Computed values

Calculations on Sb(SiMe3)3 adsorbed on α-cristobalite SiO2(101) with 4.9 single silanols per nm² (coverage 0.61 per nm², intact) with ωB97M-V//r2SCAN+rVV10 (remark: the same calculation in r2SCAN+rVV10 missed its lab check) yield an adsorption energy (negative if bound) of -0.96 eV.
With r2SCAN+rVV10, we obtain for GeCl4 adsorbed on Si(100)-(2×1), with one Cl on each dimer atom (coverage 0.85 per nm², intact) (remark: not checked against measurements) an adsorption energy (negative if bound) of -0.30 eV.
Calculations on Mo((CH3)3CN)2(N(CH3)2)2 adsorbed on Mo(110) precovered with 1.1 (CH3)3CN per nm² (surface cell area 1.75 nm²) with optB88-vdW//rev-vdW-DF2 (remark: the same calculation in rev-vdW-DF2 missed its lab check on clean surfaces; an adsorbed state may be short-lived) yield an adsorption energy (negative if bound) of -4.34 eV and a change in adsorption energy from the clean surface (positive if weaker) of 0.34 eV.
Calculations on aniline adsorbed on amorphous HfO2 with 6.7 OH per nm² (coverage 0.84 per nm², intact) with RPBE-D3//r2SCAN+rVV10 (remark: not checked against measurements; one small patch, and a learned potential made the glass) yield an adsorption energy (negative if bound) of -1.23 eV.
With r2SCAN+rVV10, we obtain for benzotriazole adsorbed on bare Ru(0001) (intact molecule, surface coverage 0.99 nm^-2) (remark: this method missed its lab check) an adsorption energy (negative if bound) of -3.13 eV.
Calculations on Sc(MeCp)3 adsorbed on hydroxylated α-Al2O3(0001), with 15.3 bridging OH per nm² (coverage 0.73 per nm², intact) with HSE06-D3//r2SCAN+rVV10 (remark: not checked against measurements; partly dissociated, with a bond stretched by over 18%) yield an adsorption energy (negative if bound) of -1.13 eV.
Calculations on hexafluorobutadiene adsorbed on fluorinated monoclinic ZrO2(-111), with 18.0 F per nm² (intact molecule, surface coverage 0.75 nm^-2) with RPBE-D3//r2SCAN+rVV10 (remark: not checked against measurements; the surface is metastable, as it has a lower form) yield an adsorption energy (negative if bound) of -0.21 eV.